Within transition-state theory on r²SCAN+rVV10, SiH2I2 adsorbed on a full inhibitor layer of (dimethylamino)trimethylsilane (bound by SiMe3(NMe2) + H* → SiC3H9* + C2H7N; 2.8 per nm²), less one molecule per cell, on amorphous SiO2 with 4.1 OH per nm² (1.45 nm² cell, gas at 10 Pa) (remark: not checked against measurements; one patch of a glass that a learned potential made; the slab has a lower form; with estimated vibrations) is found to have a log10 of the equilibrium fractional coverage by the intact molecule, ignoring reactions (400 °C) of -10.0. Within transition-state theory on ωB97M-V//r²SCAN+rVV10, HfCl4 adsorbed on a full inhibitor layer of benzoic acid (bound by PhCOOH + OH* → C7H5O2* + H2O; 5.0 per nm²) on amorphous HfO2 with 6.7 OH per nm² (1.19 nm² cell, gas at 10 Pa) (remark: not checked against measurements; one patch of a glass that a learned potential made; with estimated vibrations) is found to have a log10 of the equilibrium fractional coverage by the intact molecule, ignoring reactions (250 °C) of -8.7. Within transition-state theory on rev-vdW-DF2//r²SCAN+rVV10, MoCl5 adsorbed on TiN(111) fully covered by F atoms sitting where the next N layer would be (10 Pa gas pressure, 0.93 nm² cell) (remark: not checked against measurements) is found to have a log10 of the equilibrium fractional coverage by the intact molecule, ignoring reactions (250 °C) of -8.5. Within transition-state theory on rev-vdW-DF2//r²SCAN+rVV10, H2 adsorbed on a full inhibitor layer of trimethoxy(phenyl)silane (bound by SiPh(OMe)3 + H* → SiC8H11O2* + CH4O; 1.8 per nm²) on amorphous Al2O3 with 7.2 OH per nm² (1.11 nm² cell, gas at 10 Pa) (remark: r2SCAN+rVV10 missed its lab check on layers' densities and losses; one patch of a glass that a learned potential made; the slab has a lower form) is found to have a log10 of the equilibrium fractional coverage by the intact molecule, ignoring reactions (250 °C) of -8.6. Within transition-state theory on optB88-vdW//r²SCAN+rVV10, MoCl5 adsorbed on a full inhibitor layer of pinacolborane (bound by HBpin → BC6H12O2* + ½ H2; 2.7 per nm²) on pristine W(110) (10 Pa gas pressure, 1.48 nm² cell) (remark: not checked against measurements; each molecule is taken to wait as the bound ion; it binds more strongly between the inhibitors; the adsorbed precursor is ionized, so this holds only at about one per cell; with estimated vibrations) is found to have a log10 of the equilibrium fractional coverage by the intact molecule, ignoring reactions (400 °C) of 0.0. Within transition-state theory on optB88-vdW//r²SCAN+rVV10, MoO2Cl2 adsorbed on a full inhibitor layer of butanal (bound by butanal → C4H7O* + ½ H2; 3.8 per nm²) on pristine Ru(0001) (10 Pa gas pressure, 1.57 nm² cell) (remark: not checked against measurements; with estimated vibrations) is found to have a log10 of the equilibrium fractional coverage by the intact molecule, ignoring reactions (400 °C) of -3.1. Within transition-state theory on rev-vdW-DF2//r²SCAN+rVV10, H2 adsorbed on a full inhibitor layer of acetylacetone (enol) (bound by Hacac → C5H7O2* + H*; 2.6 per nm²) on bare TiSi2(001) in the C54 phase (10 Pa gas pressure, 1.57 nm² cell) (remark: r2SCAN+rVV10 missed its lab check on layers' densities and losses; the slab has a lower form) is found to have a log10 of the equilibrium fractional coverage by the intact molecule, ignoring reactions (250 °C) of -6.9. HfCl4 adsorbed on a full inhibitor layer of butylsilane (bound by SiH3(nBu) → SiC4H11* + ½ H2; 6.1 per nm²), less one molecule per cell, on pristine Cu(111) (10 Pa gas pressure, 1.48 nm² cell) was studied in transition-state theory on optB88-vdW//r²SCAN+rVV10 (remark: not checked against measurements; with estimated vibrations), where its log10 of the equilibrium fractional coverage by the intact molecule, ignoring reactions (250 °C) equals -7.2. Within transition-state theory on optB88-vdW//r²SCAN+rVV10, methoxo(methyl)bis(methylcyclopentadienyl)hafnium adsorbed on Si(110), with one H on each top Si atom (1.25 nm² cell, gas at 10 Pa) (remark: not checked against measurements) is found to have a log10 of the equilibrium fractional coverage by the intact molecule, ignoring reactions (250 °C) of -7.2. Within transition-state theory on HSE06-D3(BJ)//r²SCAN+rVV10, H2 adsorbed on AlN(0001), with NH2 on three in four of the top Al atoms and NH3 on the rest, carrying the product of N-H* + Ru(acac)3 → N-Ru(acac)2* + Hacac (10 Pa gas pressure, 1.00 nm² cell) (remark: not checked against measurements; the polar slab has an unscreened field; the precursor's own reaction is doubtful) is found to have a log10 of the equilibrium fractional coverage by the intact molecule, ignoring reactions (250 °C) of -8.0. Tricarbonyl(trimethylenemethane)ruthenium adsorbed on a full inhibitor layer of 1,2-ethanedithiol (bound by ethanedithiol + NH2* → C2H5S2* + NH3; 3.4 per nm²) on amorphous Si3N4 with 4.3 NH2 and 4.3 NH per nm² (1.16 nm² cell, gas at 10 Pa) was studied in transition-state theory on HSE06-D3(BJ)//r²SCAN+rVV10 (remark: not checked against measurements; one patch of a glass that a learned potential made; the reference layer relaxed to a lower form; the slab has a lower form; with estimated vibrations), where its log10 of the equilibrium fractional coverage by the intact molecule, ignoring reactions (250 °C) equals -9.0.